First-principles data

| crystal | space group | system | theory | remark | result |
|---|---|---|---|---|---|
| reaction Ru(Cp)* → Ru(cyclo[CCHCHCHCH])* + H* on Al/Ru-terminated RuAl(110) | - | - | harmonic transition-state theory on optB88-vdW//rev-vdW-DF2 | the same calculation in rev-vdW-DF2 missed its lab check on barriers | log10(k_f/s⁻¹) at 200 °C 1.8; log10(k_f/s⁻¹) at 300 °C 3.6; log10(k_f/s⁻¹) at 400 °C 4.9 |
| C1 Hf1 | Fm-3m | pure shear stress on the (111) plane in the [11-2] direction | DFT-r2SCAN | past the first instability in r2SCAN | ε_⊥ (normal to the slip plane) at shear strain γ = 21% 3.3 %; ε_⊥ (normal to the slip plane) at shear strain γ = 24.5% 4.4 %; ε_⊥ (normal to the slip plane) at shear strain γ = 28% 5.6 %; ε_⊥ (normal to the slip plane) at shear strain γ = 31.5% 7.0 %; ε_⊥ (normal to the slip plane) at shear strain γ = 35% 8.5 %; ε_⊥ (normal to the slip plane) at shear strain γ = 38.5% 10.2 % |
| gas-phase dissociative ionization e⁻ + VO(OEt)3 → V(OEt)3 + O⁺ + 2 e⁻ | - | - | B2GP-PLYP-D3(BJ)//ωB97X-D3(BJ) | not checked against measurements | 0 K thermochemical threshold energy 20.67 eV |
| isolated slab with 8 metal-atom layers built from bulk ferroelectric Pca21 Hf0.5Zr0.5O2 in the (011) orientation | - | [001] polar axis, alternating Hf/Zr cation planes, F⁻ adsorption on the positive face and F-for-O substitution on the negative face, 3 of each per 75 Å² (1×2) cell | LDA on r2SCAN+rVV10 geometries | not checked against measurements; includes the effect of the field from its faces' net charge; the bare film is only metastable; it may have no barrier to the lower form; only metastable | ΔE per added surface charge pair vs. the bare slab (HF consumed, H2O released, ΔE < 0 is favorable) -3.287 eV |
| β-Si3N4(0001) (NH2: 6.0 nm⁻², NH: 6.0 nm⁻²) | - | band of the antisymmetric deformation of CH3 bonded to N (mixed with the antisymmetric deformation of CH3 bonded to C; 4 modes per cell) at the reacting site after the step N-H* + Mo(NtBu)2(NMe2)2 → N-Mo(NtBu)2(NMe2)* + HNMe2, 1.5 nm² supercell | DFT-PBEsol | not checked against measurements; the product may have lower forms | infrared band strength per cell for out-of-plane polarisation 13 km/mol |
| monoclinic HfO2 | - | fluorine-niobium pair (F_i–Nb_Hf), charge -2, spin 1, about C1 symmetry, nucleus: Hf with 7 O at 2.00 to 2.32 Å, 3.8 Å from the atom with the most spin | DFT-HSE06 | hardly checked against measurements for such a metal; the isotropic part lacks core polarization | ¹⁷⁷Hf principal hyperfine coupling constant (smallest in magnitude) 4.33 MHz; ¹⁷⁷Hf HFC principal value A_ii (second largest in magnitude) 4.83 MHz; principal component of A(¹⁷⁷Hf) with the largest absolute value 5.53 MHz |
| C(100)-(2×1):H diamond with one H per dimer C | - | etch step (*C)2(*CH)CH + HCl(g) → (*C)(*CH)CHCl + *CH (HCl breaking the C-C back bond), 1.01 nm² supercell | HSE06-D3(BJ)//r2SCAN+rVV10 with a ωB97M-V cluster correction | r2SCAN+rVV10 missed its lab check on barriers | activation energy from the adsorbed state 4.26 eV; E(TS) − E(separated reactants) 4.13 eV; reverse activation energy 0.69 eV; overall energy barrier (largest rise from any state to a later one) 4.26 eV |
| reaction Ta((CH3)3CN)(N(CH3)2)2(NH2)* → Ta((CH3)3CN)(N(CH3)2)2(NH)* + H* on N-terminated ε-TaN(10-11) | - | - | RPBE//rev-vdW-DF2 | this method puts whole depositions too far uphill | reaction energy with each species adsorbed separately -0.82 eV |
| gas-phase dissociation PdCp2⁺ → PdCp + Cp⁺ | - | - | ωB97M-V//ωB97X-D3(BJ) | not checked against measurements; a structure keeps a stray imaginary mode | dissociation energy at 0 K 4.61 eV |
| interstitial oxygen near the interface between amorphous Al2O3 and the underlying amorphous SiO2 | - | 0.9 Å from interface 2 in a-Al2O3, bonded to 4 Al for q = +2 and to 4 Al for q = -2 | HISS | one site in one model; the defect moves or rebonds away from this site; not converged with the cell's size; a charge may be bound only by the small cell; the same calculation in HSE06 missed its lab check | Hubbard U of the defect level, U_eff, with q = 0 as the middle charge state 1.76 eV |
| homogeneous gas-phase protolytic reaction between WF6 and CH3SH producing W(CH3S)F5 and HF | - | - | ωB97X-D3(BJ) | - | entropy of activation at 298 K and 1 bar (singlet pathway, from separated reactants) -162.4 J/(mol K); ZPE contribution to ΔH‡ relative to the separated reactants on the singlet surface 1.0 kJ mol⁻¹ |
| wurtzite GaN | P63mc | Mn on Ga's site next to Zn on Ga's site, in its lowest form at each charge | DD-r2SCAN | not checked against measurements | relaxation volume (charge state -1, electron reservoir at the VBM) 3.5 Å^3; relaxation volume (charge state -1, electron reservoir at the CBM) -2.5 Å^3; strain derivative of the defect formation energy, dE_f/dε, for biaxial tension in the (001) plane, q = -1, E_F at the VBM -81 meV/%; minimum ∂E_form/∂ε over orientations, uniaxial tension along [100] with lateral relaxation, charge state -1, Fermi level at E_v -42 meV/%; max ∂E_form/∂ε for [100] uniaxial stress, tension positive, maximum taken over orientations, charge state q = -1, ε_F = VBM -20 meV/% |